La$_2$P (space group I4/mmm), under biaxial strain of -2.25% in the (001) plane, other dimensions fixed; PBEsol; density of states within about 0.2 eV of the Fermi level 1.192 states/eV per atom; energy relative to the unstrained cell 13.51 meV/atom; mean in-plane stress, positive in tension -3.867 GPa
TaCdI$_4$ (space group C2/m); r²SCAN+D3(BJ) (remark: doubtful: a missing or small moment may come from starting with too little spin, or none); density of states within about 0.2 eV of the Fermi level 0.621 states/eV per atom
Ag$_3$Pd$_2$Sn (space group C2), under 10 GPa pressure; HSE06; density of states within about 0.2 eV of the Fermi level 0.266 states/eV per atom
VMo$_8$ (space group I4/mmm), (001) biaxial strain, ε = +2.4%; BEEF-vdW; density of states within about 0.2 eV of the Fermi level 0.606 states/eV per atom; energy relative to the unstrained cell 25.57 meV/atom; mean in-plane stress, positive in tension 10.64 GPa
PdCu$_6$Ge (space group P-6m2); HSE06; density of states within about 0.2 eV of the Fermi level 0.209 states/eV per atom
MoPd2Ag (space group P4/mmm), at 16 GPa; HSEsol; density of states within about 0.2 eV of the Fermi level 0.394 states/eV per atom; spin polarisation near the Fermi level 86.15 %; largest spin moment on one atom 2.416 μB
AgCo$_3$Al$_4$ (space group P4/mmm); PBEsol; density of states within about 0.2 eV of the Fermi level 0.496 states/eV per atom; shear modulus (Hill average) 74.97 GPa; Young's modulus (Hill average) 194.3 GPa; elastic constant C11 273.4 GPa; elastic constant C12 95.05 GPa; elastic constant C13 135.1 GPa
C54 titanium disilicide (space group Fddd), +2.25% [100]/[001] shear strain; MS-B86bl; density of states within about 0.2 eV of the Fermi level 0.355 states/eV per atom; energy relative to the unstrained cell 2.423 meV/atom; shear stress 2.487 GPa